DFT results

Formula, Symmetry, Functional, Remark, Result
Ba₄Te₃O, "Pm3̄m, cubic", LDA, -, m_h* (harmonic average over directions) 1.144 m₀
Ge₂P₂Te₅, "P3̄m1, trigonal", r²SCAN+rVV10, doubtful: the gap is so narrow that the bands may be inverted, m_h* (harmonic average over directions) 0.175 m₀
Sc₃In₃BN₇, "R3m, rhombohedral", LDA, -, m_h* (harmonic average over directions) 0.473 m₀
LaSi2NbO8, I-4, r²SCAN, -, m_h* (harmonic average over directions) 1.208 m₀
CdHfN₂, "P3m1, trigonal", LDA, -, m_h* (harmonic average over directions) 0.379 m₀
Sr2MgTe3, P-3m1, r²SCAN, -, m_h* (harmonic average over directions) 0.370 m₀
Nb₂S₅, "C2/c, monoclinic", vdW-DF2, -, m_h* (harmonic average over directions) 0.574 m₀
Zn₃Se₂Te, "Imm2, orthorhombic", MS2, -, m_h* (harmonic average over directions) 0.250 m₀
Cs2I2S5O, Cm, GGA-PBEsol, -, "m_h* (harmonic average over directions) 0.898 m₀; isotropic shear modulus μ (Hill approximation) 7.82 GPa; E_Hill 19.82 GPa; highest Γ-point phonon frequency of the simulation cell 676.8 1/cm; E_mix (ref. CsIO₃ and CsIS₃, both R3m) 33.52 meV atom⁻¹; VRH Poisson's ratio 0.267"
LiZrPdGa, "F4̄3m, cubic", SOGGA, -, m_h* (harmonic average over directions) 0.717 m₀; isotropic shear modulus μ (Hill approximation) 67.70 GPa; E_Hill 172.9 GPa; elastic stiffness c11 179.0 GPa; elastic stiffness c12 104.2 GPa
LiZrRhPb, "F4̄3m, cubic", r²SCAN, doubtful, m_h* (harmonic average over directions) 0.579 m₀
Mg3ZnGe2O8, P-3m1, r²SCAN, doubtful, m_h* (harmonic average over directions) 1.506 m₀
MgZnCdSe2Te, Cm, r²SCAN, -, "m_h* (harmonic average over directions) 0.412 m₀; highest Γ-point phonon frequency of the simulation cell 313.1 1/cm; E_mix (ref. MgZn₂Se₂Te and MgCd₂Se₂Te, both P3m1) 0.453 meV atom⁻¹"
AsNbO4, I41/a, GGA-PBEsol, -, m_h* (harmonic average over directions) 1.003 m₀
Li₅PS, "P4/mmm, tetragonal", LDA, -, m_h* (harmonic average over directions) 0.433 m₀
Na₃H₂F, "Immm, orthorhombic", GGA-PBEsol, -, m_h* (harmonic average over directions) 1.604 m₀; isotropic shear modulus μ (Hill approximation) 23.03 GPa; E_Hill 55.14 GPa; VRH Poisson's ratio 0.197; polycrystalline longitudinal sound velocity 5.694 km/s